First-principles data

Compound	Symmetry	Theory	Remark	Result
PbAuF5	P-1	DFT (PBEsol)	-	mass density 5.758 g cm⁻³; mean nearest-neighbor separation 2.043 Å; a-axis length 4.620 Å; b 5.433 Å; lattice constant c 6.200 Å; average of the 6 shortest interatomic distances from the Pb site 2.427 Å
LaCr2Si2	I4/mmm	DFT (PBEsol)	not the ground state	mass density 5.712 g cm⁻³; mean nearest-neighbor separation 2.565 Å; a-axis length 4.109 Å; lattice constant c 10.30 Å; average of the 16 shortest interatomic distances from the La site 3.242 Å
Ca3RhCu	P21/m	r2SCAN meta-GGA	-	mass density 3.856 g cm⁻³; mean nearest-neighbor separation 2.828 Å; a-axis length 7.757 Å; b 4.257 Å; lattice constant c 8.145 Å; lattice angle β of the conventional cell 113.3 degrees
TiTaCo3Ag	R3m	r2SCAN meta-GGA	-	mass density 10.05 g cm⁻³; mean nearest-neighbor separation 2.543 Å; a-axis length 4.759 Å; lattice constant c 12.98 Å; average of the 6 shortest interatomic distances from the Ag site 2.563 Å